First-principles data

| compound | symmetry | system | theory | unit-cell edge length a [Å] | unit cell dimension c [Å] | doped-site bond distance d$_{avg}$, averaged over the 11 nearest neighbours [Å] | atomic volume change ΔΩ/Ω$_0$ [%] |
|---|---|---|---|---|---|---|---|
| Hf-Pd-Ni-Al compound HfPdNiAl | P6$_3$mc | point defect Au$_{\mathrm{Ni}}$, substitution level 1/8 | r2SCAN | 4.184 | 8.335 | 2.776 | 1.608 |